FInO [Fddd, #70] by DFT-r2SCAN -> net magnetization 0.0 μ_B/atom
MgNa2SnTe4 [Pmn21, #31] by r²SCAN+rVV10 -> formation energy per atom -0.7 eV per atom
Cs2F4Hg [I4/mmm, #139] by r²SCAN, of the electrons alone, at long wavelengths -> refractive index 1.598, birefringence Δn 0.024
LiYGe [Pnma] by DFT-r2SCAN -> ρ_calc 4.66 g/cc, energy relative to competing phases 9 meV per atom, cohesive energy (E_coh) 4.00 eV per atom, density of states at the Fermi level 0.12 per eV per atom